{"formula": "germanium", "case": "N at a substitutional site next to N at a substitutional site, at the measured lattice, charge 0, D3d symmetry", "xc": "r²SCAN", "remark": "the cell may be too small", "⟨d(N–Ge)⟩ (other N of the defect pair, 3 neighbors, 64-site cell, 1 k-point) [Å]": 1.940, "mean N–Ge distance (one N of the defect pair to 3 Ge neighbours, 64-site cell, 1 k-point) [Å]": 1.940, "total spin magnetic moment [Bohr magnetons]": 0}